Computed values

Within N12-SX, the (11-20) facet of BaSrPdGa in R3m, #160 (6.7 Å thin film) is found to have a calculated VBM–CBM gap of 0.00 eV.

Hf3NiC in Cmcm, #63 was studied in HSE06, where its calculated VBM–CBM gap equals 0.00 eV.

Within HSE12s, Ta5W4Co in P4/mmm is found to have a calculated VBM–CBM gap of 0.00 eV.

Within HSE06, CdZn2STe2 in Cm, #8 is found to have a calculated VBM–CBM gap of 1.56 eV.

A film, in (10-10) orientation, of Sc3Pt2 (~12 Å thick) was studied in WC+SOC, where its calculated VBM–CBM gap equals 0.00 eV.

MgSc2Sn2 in P4/mbm, #127 was studied in LDA, where its calculated VBM–CBM gap equals 0.00 eV.

Within HSE06, the (001) surface of YAl in Cmcm (6.6 Å film) is found to have a calculated VBM–CBM gap of 0.00 eV.

Within PBEsol, Pb2Sn2S3Te in P-1, #2 (remark: doubtful: it relaxed to a cell whose proportions differ from the given one's by over 8%) is found to have a calculated VBM–CBM gap of 0.00 eV.

Within HSE06, the (11-20) facet of Ta3MoGa2C2 in P3m1, #156 (4.6 Å thin film) is found to have a calculated VBM–CBM gap of 0.00 eV.

Within HSE06, Au6Ag2In in C2/m, #12 is found to have a calculated VBM–CBM gap of 0.00 eV.

RaZnPF in P4/nmm, #129 was studied in r²SCAN+D4, where its calculated VBM–CBM gap equals 0.60 eV.

Within HSE06, YTiCu3Pd3 in Pm, #6 is found to have a calculated VBM–CBM gap of 0.00 eV.

Within HSE06, the (111) facet of WMo in Fd-3m, #227 (3.6 Å thin film) is found to have a calculated VBM–CBM gap of 0.00 eV.

Au2SiO3 in Cc was studied in HSE06, where its calculated VBM–CBM gap equals 2.27 eV.

The (110) facet of Fe3Pd5 in P4/mmm, #123 (3.8 Å thin film) was studied in HSE06, where its calculated VBM–CBM gap equals 0.00 eV.

Within PBEsol, Co5Se8 in F-43m is found to have a calculated VBM–CBM gap of 0.00 eV.